[DFT-PBEsol] Pd5Au (C2/m), (100) surface, 9.0 Å film: density of states within about 0.2 eV of the Fermi level = 1.870 states/eV per atom